First-principles data

With transition-state theory on rev-vdW-DF2//r²SCAN+rVV10, we obtain for the reaction O-H* + GaMe3 → O-GaMe2* + CH4 (GaMe3 = trimethylgallium) on amorphous HfO2 with 6.7 OH/nm² (at a gas pressure of 10 Pa, in a 1.19 nm² simulation cell) (remark: this method missed its lab check on sticking probabilities; one patch of a glass that a learned potential made) an Arrhenius activation energy Ea with the adsorbed state as initial state, T = 250 °C of 0.36 eV, a log10 of the rate constant from the adsorbed state in s⁻¹ at 250 °C of 8.7, a log10 kr (reverse reaction, kr in s⁻¹) at 250 °C of -4.4 and a log10 of the fraction of impinging molecules that react at 250 °C of -1.8.
With rev-vdW-DF2, we obtain for the band of the antisymmetric C-H stretch of CH3 bonded to N (the lower in wavenumber of 2 such; one mode per cell) at the reacting site after the step Hf(NEtMe)4 → Hf(NEtMe)3* + NEtMe* on bare p(2x2) Si(100) slab with buckled Si–Si dimers (lateral cell size 1.2 nm²) (remark: the product may have lower forms) a harmonic wavenumber of 2922 1/cm.
With optB88-vdW//r²SCAN+rVV10, we obtain for the reaction [C5H6O2]H* + MoO2Cl2 → [C5H6O2]MoOCl2(OH)* at a full inhibitor layer of acetylacetone (enol) (bound by Hacac → C5H7O2* + ½ H2; 2.5 per nm²) on Ru(0001) (clean surface) (lateral cell area: 1.57 nm²) (remark: not checked against measurements) an ETS relative to the separated reactants of -0.92 eV and an energy of the adsorbed products relative to the separated reactants of -2.11 eV.
With harmonic transition-state theory on optB88-vdW//rev-vdW-DF2, we obtain for the reaction MoO2Cl2* + H* → MoO2Cl* + HCl* on Si-terminated tetragonal MoSi2(112) precovered with 7.3 H per nm² (1.24 nm² cell) (remark: the same calculation in rev-vdW-DF2 missed its lab check on clean surfaces' barriers; the surface itself rearranges; the layer rearranges into a higher form than its reference, and a lower one may exist; an adsorbed state may be short-lived; it may split as it lands; the barrier may be far too high, as the path may not begin at the reactant's lowest pose; may be too fast, as any rise to the separated fragments isn't counted) a common logarithm of the rate constant of the forward reaction in s⁻¹ per site, at 200 °C and unit coverages of -13.1, a common logarithm of the rate constant of the forward reaction in s⁻¹ per site, at 300 °C and unit coverages of -8.4 and a common logarithm of the rate constant of the forward reaction in s⁻¹ per site, at 400 °C and unit coverages of -5.2.